First-principles data

According to harmonic transition-state theory on optB88-vdW//rev-vdW-DF2, the reaction Ru(tmm)(CO)3* → Ru(CO)3* + tmm* on Ru(10-15) precovered with 11.8 H per nm² (1.69 nm² cell, tmm: trimethylenemethane) (remark: the same calculation in rev-vdW-DF2 missed its lab check on clean surfaces' barriers; may be too fast, as any rise to the separated fragments isn't counted) has a log10 of the reactive uptake coefficient at 300 °C, excluding site blocking by the layer of 0.0.

According to harmonic transition-state theory on r2SCAN+rVV10//rev-vdW-DF2, HCOOH* → HCO* + OH* on (CH3)3CN-precovered Mo(110) (2.9 (CH3)3CN/nm²) (slab area 1.75 × 10⁻¹⁴ cm² per cell) (remark: the same calculation in rev-vdW-DF2 missed its lab check on clean surfaces' barriers; any barrier to entering the layer is left out) has a log10 of the reactive uptake coefficient at 300 °C, excluding site blocking by the layer of 0.0.